Calculations on a surface Hf atom (bonded to 4 F and 4 O; 2.3 Å below the adsorbate-free surface's top heavy atom) beside intact adsorbed BF3 on fluorinated (-111) facet of m-HfO2 (θ_F = 18.3 nm⁻²) (coverage 0.76 per nm²) with HSE06 ΔSCF on r2SCAN+rVV10 geometries (remark: its lab check passed, but had no case like this; the surface is metastable, as it has a lower form; its calibration, in a metal, may not carry over; a bond of the surface opens; less sure for a transition metal in a compound) yield a core-level Hf 4f7/2 binding energy (from the vacuum level of the adsorbate-free surface, calibrated to one measured line) of 25.27 eV.